Simulation summary

## Sc6WSb2 (P-62m), (10-10) surface, 19.6 Å film
mBEEF results
remark: doubtful: it includes the strain energy of another functional's geometry
surface energy: 1.0 J/m²

## TiBr2I (Amm2), neutral O interstitial, 32-atom cell
HSE06+D3(BJ) results
remark: doubtful
computed widest gap near the Fermi level: 1.189 eV

## Y-Co-Ga compound YCoGa (P-62m)
PBEsol results
elastic constant C33: 138.0 GPa
elastic constant C44: 57.01 GPa
Poisson's ratio (Hill average): 0.339
longitudinal speed of sound in a polycrystal: 4.789 km/s
transverse speed of sound in a polycrystal: 2.363 km/s
elastic Debye temperature: 307.9 K

## hafnium tantalum tungsten carbide (Hf5TaW2C8) (P2/m)
PBEsol results
volume: 11 Å³ per atom

## AgInTiS3 (Cmcm), (010) surface, 15.1 Å film
r2SCAN results
mean distance to the nearest neighbour: 2.447 Å
distance between the film's outermost nuclei: 13.12 Å
shortest distance between two atoms: 2.315 Å

## Hf-Zr-Co compound Hf3ZrCo4 (R-3m)
r²SCAN+rVV10 results
density of states within about 0.4 eV of the Fermi level: 0.468 states/eV per atom
spin polarisation near the Fermi level: 63.78 %
largest spin moment on one atom: 1.443 μB

## Co4ZnGa3 (P4/mmm)
PBEsol results
elastic constant C33: 281.8 GPa
elastic constant C44: 129.3 GPa
Poisson's ratio (Hill average): 0.289
longitudinal speed of sound in a polycrystal: 5.928 km/s
transverse speed of sound in a polycrystal: 3.227 km/s
elastic Debye temperature: 476.2 K

## baddeleyite-type TiO2 (P21/c), (0 1 0)-oriented surface, 9.7 Å thin film
LDA results
ionization energy: 4.5 eV
expt.: TiO2 (anatase, I41/amd): ionisation energy = 7.3 eV (valence band maximum relative to vacuum)

## barium iron silicide (BaFeSi3) (I4mm), neutral silicon-site vacancy (V_Si) (5-fold site), 25-atom cell, μi = μi(pure element)
HSE06 results
remark: doubtful: it includes the strain energy of another functional's geometry
formation energy: -5.3 eV

## Au6In2Sn (C2/m)
vdW-DF3-opt1 results
density of states within about 0.2 eV of the Fermi level: 0.306 states/eV per atom

## Hf-Co-Bi compound Hf4CoBi2 (C2/c)
r2SCAN results
density of states within about 0.4 eV of the Fermi level: 0.682 states/eV per atom

## Y5Si3 (P63/mcm), Pd substituting for Y (8-fold site), 10% Pd
PBEsol results
density of states within about 0.4 eV of the Fermi level: 0.685 states/eV per atom

## TaW2Mo (P4/mmm), Hf substituting for Ta, 1 in 8
vdW-DF2 results
density of states within about 0.4 eV of the Fermi level: 0.462 states/eV per atom

## pyrochlore Y2Ir2O7
PBEsol results
bulk modulus: 217 GPa

## CaSnGeP2 (R3m)
rev-vdW-DF2 results
median energy of the optical transitions: 2.578 eV
energy of mixing from CaGe2P2 and CaSn2P2 in the R-3m structure: 3.396 meV/atom

## calcium manganese oxide (Ca2MnO4), (010) surface slab, around 14 Å in thickness, indices relative to the ordered structure's axes, outermost Ca exchanged for Pb
r2SCAN results
magnetic moment: 0.4 μB per atom

## scandium silver telluride (ScAgTe2) (R3m), neutral silver-site vacancy (V_Ag), simulation box of 28 atoms
PBEsol results
computed widest gap near the Fermi level: 0.237 eV
computed gap between filled and empty levels: 0.000 eV

## Au-Ag-Sn compound Au6AgSn8 (R-3), (10-11)-oriented surface, 13.1 Å thin film
N12 results
work function: 4.0 eV

## titanium iridium oxide (TiIrO4) (Pmn21)
r²SCAN+SOC results
density of states within about 0.4 eV of the Fermi level: 0.293 states/eV per atom

## scandium germanide (ScGe), (001) surface slab, ~10 Å thick
PBEsol results
computed band gap: 0.0 eV

## lithium nickel silicide (LiNi2Si) (Fm-3m), antimony replacing silicon (Sb_Si), 1 out of 8
r²SCAN+SOC results
substitution energy: 1.2 eV

## cesium iridium hydride (Cs3IrH6) (Fm-3m)
PBEsol results
electron effective mass: 0.49 electron masses

## Co-Ag-Cu compound Co2AgCu3 (P3m1)
HSE06 results
remark: doubtful: it includes the strain energy of another functional's geometry
formation energy: 0.1 eV per atom

## TiIr, (010) film, about 8 Å thick ({110} on the underlying tetragonal axes), with Pt for the outermost Ir
HSE06 results
density of states within about 0.2 eV of the Fermi level: 0.832 states/eV per atom

## molybdenum silicide (MoSi2) (Pnma), arsenic replacing silicon (As_Si) (10-fold site), 1 out of 16
HSE06 results
substitution energy: 0.7 eV

## Sc-Ir-Sn compound Sc3Ir2Sn (P4/mmm)
r2SCAN results
volume: 19 Å³ per atom

## Ge1 Li2 Ra1 Se1 Te3 (Cm)
MS0 results
hole mass (harmonic mean over directions): 0.688 m_e

## MgPdAuZn (F-43m), (110) surface, 6.6 Å film
r²SCAN+SOC results
density of states within about 0.2 eV of the Fermi level: 0.373 states/eV per atom

## Sc2CuS (Cmcm), (110) surface, 10.5 Å film
PBEsol results
work function: 3.0 eV

## Ga2AlSb3 (P31m), Te substituting for Sb (next to 4 Ga), 1 in 18
HSE06 results
computed widest gap near the Fermi level: 0.600 eV
computed gap between filled and empty levels: 0.000 eV

## sodium lithium cobalt hydride (Na2LiCoH6), (110) surface slab, ca. 7 Å thick, outermost hydrogen exchanged for chlorine
N12-SX results
remark: doubtful: the cell's symmetry or starting geometry may have kept it from a lower structure
computed band gap: 0.0 eV

## CsCl-type VRu, (1 1 0)-oriented surface, 8.4 Å thin film
HSE12s results
density of states within about 0.2 eV of the Fermi level: 0.748 states/eV per atom